{"formula": "RuNiGaSi", "sg": "Pmmm", "case": "on the lattice of RuNiGaAl", "xc": "HSE06", "D(E) averaged from about 0.2 eV below to about 0.2 eV above EF [states/eV per atom]": 0.276, "spin polarization near the Fermi level [%]": 34.89, "maximum site-projected spin moment [Bohr magnetons]": 0.360}
{"formula": "NbTiPd2Cu2Al2", "sg": "No. 115", "xc": "MS-PBEl", "D(E) averaged from about 0.2 eV below to about 0.2 eV above EF [states/eV per atom]": 0.299}
{"formula": "In3Te4", "sg": "No. 166", "case": "uniaxially strained by -0.75% along [1-100]", "xc": "rVV10", "D(E) averaged from about 0.2 eV below to about 0.2 eV above EF [states/eV per atom]": 0.274, "energy difference ΔE with respect to the unstrained lattice [meV per atom]": 0.263, "stress along the uniaxial loading direction (positive for tension) [GPa]": -0.359}
{"formula": "FeSnF6", "sg": "No. 148", "xc": "PBEsol+SOC", "D(E) averaged from about 0.2 eV below to about 0.2 eV above EF [states/eV per atom]": 0.644, "maximum site-projected spin moment [Bohr magnetons]": 3.678, "maximum magnitude of the site-projected orbital moment [Bohr magnetons]": 0.184}
{"formula": "Si2C", "sg": "No. 119", "xc": "r²SCAN", "D(E) averaged from about 0.2 eV below to about 0.2 eV above EF [states/eV per atom]": 0.113}
{"formula": "YHfInAl", "sg": "P4mm", "xc": "r²SCAN", "D(E) averaged from about 0.2 eV below to about 0.2 eV above EF [states/eV per atom]": 0.815}
{"formula": "SrCuGaN", "sg": "No. 129", "xc": "HSE06", "remark": "doubtful", "D(E) averaged from about 0.2 eV below to about 0.2 eV above EF [states/eV per atom]": 0.215}
{"formula": "Pt2Pd3", "sg": "I4/mmm", "case": "+1% biaxial strain in the (110) plane", "xc": "rev-vdW-DF2", "D(E) averaged from about 0.2 eV below to about 0.2 eV above EF [states/eV per atom]": 1.937}
{"formula": "ZrPt2In", "sg": "No. 47", "xc": "PBEsol", "D(E) averaged from about 0.2 eV below to about 0.2 eV above EF [states/eV per atom]": 0.552, "Fermi velocity averaged over the Fermi surface [10⁵ m/s]": 4.071, "free-carrier plasma energy averaged over all directions [eV]": 4.083, "ωp (basal plane) [eV]": 4.400, "intraband plasma energy for polarisation parallel to the c axis [eV]": 3.359, "(ρλ)_avg over directions [10⁻¹⁶ Ω m²]": 15.60}
{"formula": "Pt2B", "sg": "No. 194", "case": "under biaxial strain of +1.5% in the (0001) plane", "xc": "OFR2", "D(E) averaged from about 0.2 eV below to about 0.2 eV above EF [states/eV per atom]": 0.558, "energy difference ΔE with respect to the unstrained lattice [meV per atom]": 5.147, "average of the two in-plane principal stresses (tension taken as positive) [GPa]": 4.529}
{"formula": "LaAu2Al", "sg": "No. 166", "xc": "AM05+SOC", "D(E) averaged from about 0.2 eV below to about 0.2 eV above EF [states/eV per atom]": 0.778}
{"formula": "PtNi5", "sg": "No. 123", "case": "cell parameters taken from CoNi5", "xc": "PBEsol", "D(E) averaged from about 0.2 eV below to about 0.2 eV above EF [states/eV per atom]": 1.541, "spin polarization near the Fermi level [%]": -71.07, "maximum site-projected spin moment [Bohr magnetons]": 0.667}
{"formula": "Zr6CuSn", "sg": "No. 200", "xc": "HSE06", "D(E) averaged from about 0.2 eV below to about 0.2 eV above EF [states/eV per atom]": 0.551}
{"formula": "Zr2TaC2", "sg": "C2/c", "xc": "OFR2", "D(E) averaged from about 0.2 eV below to about 0.2 eV above EF [states/eV per atom]": 0.387}
{"formula": "Ni4Au", "sg": "No. 12", "xc": "WC", "D(E) averaged from about 0.2 eV below to about 0.2 eV above EF [states/eV per atom]": 1.559, "spin polarization near the Fermi level [%]": -76.06, "maximum site-projected spin moment [Bohr magnetons]": 0.688}
{"formula": "NiCuAg3", "sg": "No. 8", "case": "external pressure of 16 GPa", "xc": "r²SCAN", "D(E) averaged from about 0.2 eV below to about 0.2 eV above EF [states/eV per atom]": 0.371}